Simulation summary

beta-SiC, arsenic at the silicon position | DD-RSH-CAM + a hydrogenic model with r2SCAN's band mass (remark: this method missed its lab check) | donor level (+/0) above E<sub>v</sub>: 2.40 eV | donor level (+/0) below E<sub>c</sub>: 0.04 eV [experiment: SiC (4H, P63mc): defect level below the conduction band = 127 meV, or 0.127 eV (for As, donor, cubic site), defect level below the conduction band = 67 meV (for As, donor, hexagonal site, Hall effect)]
amorphous InGaZnO<sub>4</sub> with a surface OH density of 6.9 nm⁻², O atom (bonded to 2 H, and to Ga of the surface; donating an H bond to O) of intact adsorbed H2O, coverage 0.86 × 10¹⁴ cm⁻² | HSE06 ΔSCF on r2SCAN+rVV10 geometries (remark: not checked against measurements; one small patch, and a learned potential made the glass; the surface is metastable, as it has a lower form) | shift in O 1s core ionisation energy relative to oxygen attached to 2 H in H<sub>2</sub>O gas: -2.14 eV
glassy Al<sub>3</sub>O<sub>3</sub>N, one He atom, lowest-energy interstitial site of one cell, centre 2.26 Å from the nearest pristine host atom, shortest contact with the host He···O 2.35 Å, static configuration | r2SCAN+rVV10 (remark: a learned potential made the glass) | helium partial charge from Bader analysis: -0.04 e | maximum displacement magnitude among the glass matrix atoms: 0.10 Å | ΔE<sub>strain</sub> of the amorphous host: 0.03 eV
aqueous-phase Si–H scission by OH⁻ in the Si(SiH<sub>3</sub>)<sub>2</sub>F-H cluster model of Si, associative attack at 1 molar etchant, with 3 more water molecules included explicitly | DLPNO-CCSD(T)/CBS//B3LYP-D4 plus ωB97M-V/SMD solvation (remark: this method missed its lab check; the change with temperature is unreliable) | decadic logarithm of the Eyring–Polanyi rate per bond in s⁻¹ at 80 °C with etchant at 1 mol dm⁻³: 4.8